Co2As [Amm2]
functional: r2SCAN
largest site-resolved magnetic moment: 1.62 μ_B
magnetization: 0.00 T
magnitude of the spin polarisation P at the Fermi energy: 0.0 %
magnetic energy difference ΔE = E_other − EFM (lowest-energy other order): -37 meV per magnetic atom

GeSiO₄ [R3], compare: mixture
functional: PBEsol against the same mixture
PBEsol energy relative to the mixture of competing phases: 62 meV/atom

MnTcSb₂O₆ [R3]
functional: r2SCAN
density: 5.00 g/cm3
energy above the lowest-energy combination of other phases: 49 meV/atom
cohesion energy: 4.72 eV atom⁻¹

WTcO₄Cl₂ [I4/mmm]
functional: r²SCAN+rVV10
magnetic moment: 0.19 μB/atom

NaLiCoN [Pmmm]
functional: r²SCAN linear response, Monte Carlo
AFM transition temperature T_N from linear-response Jij: 536 K

Ag₂V₂O₇ [C2/m]
functional: r2SCAN
largest site-resolved magnetic moment: 0.35 μ_B
magnetization: 0.00 T
magnetic energy difference ΔE = E_other − EFM (lowest-energy other order): -29 meV per magnetic atom

calcite LuBO3 [R-3c]
functional: PBE
density: 6.70 g/cm3
energy above the lowest-energy combination of other phases: -43 meV/atom
cohesion energy: 7.01 eV atom⁻¹
experiment: LuBO3 (phase not stated): density = 6.9 g/cm³

FeV₂O₄ [Fddd]
functional: r²SCAN+U
density: 4.85 g/cm3
energy above the lowest-energy combination of other phases: -39 meV/atom
experiment: FeV2O4 (spinel, Fd-3m): density = 4.86 g/cm³ (X-ray density)